1. trigonal ordered Ti0.8Zr0.2Te2 in P-3m1, No. 164: r2SCAN+D3(BJ) volumetric mass density 6.243 g/cm³, mean nearest-neighbour distance 2.791 angstrom, a-axis length 3.824 angstrom, cell length c 32.75 angstrom, mean Te-site bond distance (CN = 3) 2.791 angstrom
2. monoclinic ordered Ta0.5Nb1.5PtSi2 in Cm, No. 8: PET-OMat-S (machine-learned potential) ΔHf -0.7 eV atom⁻¹
3. trigonal BeHg2SeTe2 in P3m1, No. 156: DFT-PBEsol (remark: doubtful: the cell is unstable against strain in DFT) G_VRH 9.51 GPa, VRH-averaged elastic modulus E 26.71 GPa, c11 50.63 GPa, c12 41.93 GPa, c13 36.70 GPa, c33 96.47 GPa
4. tetragonal InCs2Cl5 in P4/mmm, No. 123, [100] axis strained by +1%, remaining dimensions unchanged: DFT-PBEsol (remark: doubtful) hole effective mass (harmonic mean over directions) 1.621 m₀
5. triclinic C6Al2Cl10N2S4 in P-1, No. 2, external pressure of 0.5 GPa: BEEF-vdW (remark: doubtful) effective mass of electrons 2.03 m₀
6. rhombohedral ordered InAl0.5Ga0.5Se3 in R3m, No. 160: r2SCAN+D3(BJ) computed band gap Eg 1.0 eV
7. trigonal HfTa2SiC4 in P3m1, No. 156: DFT-PBEsol (remark: without LO-TO splitting) maximum zone-center phonon frequency (no LO-TO splitting) 725 cm^-1
8. tetragonal PdSr3Ca in I4mm, No. 107, in the BaSr3Pd lattice: DFT-PBEsol electronic DOS in a window of about ±0.2 eV centered on the Fermi energy 0.748 states/eV per atom, G_VRH 10.10 GPa, VRH-averaged elastic modulus E 24.16 GPa, c11 34.05 GPa, c12 8.38 GPa, c13 5.26 GPa
9. tetragonal CdLi2SiTe4 in I-42m, No. 121, -0.75% uniaxial strain parallel to [001]: PET-OMat-S (machine-learned potential) total energy per atom referenced to zero strain 0.146 meV atom⁻¹, uniaxial stress (+ tensile, − compressive) -0.203 GPa
10. orthorhombic RuScHf in Pmmm, No. 47, +0.75% uniaxial strain parallel to [010]: DFT-r2SCAN longest Sc–X distance (X = first-shell neighbor) 3.245 angstrom, strain averaged over the two transverse directions -0.254 %
11. orthorhombic Pb3STe2 in Immm, No. 71: DFT-r2SCAN atomic volume 32 Å3/atom
12. BaBe2ZnB2O6F2 in P-3: DFT-PBEsol ΔHf -2.8 eV atom⁻¹
13. TiCo2Si6 in P-3m1, -1% biaxial strain in the (11-20) plane: DFT-r2SCAN a-axis length 3.627 angstrom, cell length c 10.72 angstrom, volumetric mass density 4.501 g/cm³, mean nearest-neighbour distance 2.294 angstrom, shortest Ti nearest-neighbour distance 2.597 angstrom, longest Ti–X distance (X = first-shell neighbor) 2.839 angstrom
14. monoclinic PtSe2O8 in C2/m, No. 12: r2SCAN+rVV10 effective mass of electrons 2.53 m₀
15. cubic Pd6BBi2 in Fm-3m, No. 225: TM atomic volume 16 Å3/atom
16. Sc4Pd2AgIn in R-3m, +1% biaxial strain in the (11-20) plane: DFT-r2SCAN electronic DOS in a window of about ±0.2 eV centered on the Fermi energy 0.626 states/eV per atom, total energy per atom referenced to zero strain 1.508 meV atom⁻¹, mean in-plane stress (negative in compression) 1.286 GPa
17. orthorhombic Zn3IrZr4 in Pmmm, No. 47: DFT-PBEsol ΔHf -0.4 eV atom⁻¹
18. rhombohedral ordered Zn0.5Hg0.5S0.25Se0.75 in R3m, No. 160: DFT-HSE06 computed smallest direct gap 0.553 eV
19. tetragonal Pt3RuSr2Si4 in P-4m2, No. 115: DFT-r2SCAN bulk modulus B 126 GPa
20. rhombohedral InGeTe3 in R-3, No. 148, (0001)-plane biaxial strain: -4.5%: HSE06+D3 atomic volume 30 Å3/atom
21. Ce2CN2O2 in P-3m1, on the lattice of Sm2CN2O2: DFT-PBEsol total magnetic moment per atom 0.3 μB per atom
22. MoSn3S2Se6 in P3m1: r2SCAN-L computed band gap Eg 0.0 eV
23. monoclinic ordered Cs0.5Rb0.5Ag3Te2 in C2/m, No. 12, -1.6% uniaxial strain parallel to [001]: DFT-PBEsol effective mass of electrons 0.65 m₀
24. triclinic C11H13ClN2O in P-1, No. 2, [100] axis strained by +1.5%, remaining dimensions unchanged: r2SCAN+D4 (remark: doubtful) effective mass of electrons 4.94 m₀
25. rhombohedral ordered Sn0.6Si0.4 in R-3m, No. 166, external pressure of 1 GPa: PET-MAD-S 1.6 (machine-learned potential) atomic volume 28 Å3/atom
26. Mg2CdZnTe4 in Cm, -1% uniaxial strain along [001]: DFT-PBEsol computed band gap Eg 1.4 eV
27. NiCu4Ag2In2 in C2/m, on the lattice of AuCu4Ag2In2: DFT-r2SCAN mean nearest-neighbour distance 2.647 angstrom, mean Ni-site bond distance (CN = 12) 2.777 angstrom
28. monoclinic Co2Cu2Fe3 in C2/m, No. 12: DFT (LDA) (remark: doubtful: it includes the strain energy of another functional's geometry) ΔHf 0.1 eV atom⁻¹
29. orthorhombic TaSr3N3 in Cmcm, No. 63: DFT-HSE06 ΔHf -1.0 eV atom⁻¹
30. triclinic C4H20B4Cl2N2O6 in P-1, No. 2, external pressure of 2 GPa: HSEsol computed smallest direct gap 5.278 eV
31. triclinic C12H12N2Te2 in P-1, No. 2, external pressure of 2 GPa: rVV10 hole effective mass (harmonic mean over directions) 0.814 m₀
32. CrCo2Ge in P4/mmm, +0.8% biaxial strain in the (110) plane: DFT-r2SCAN atomic volume 12 Å3/atom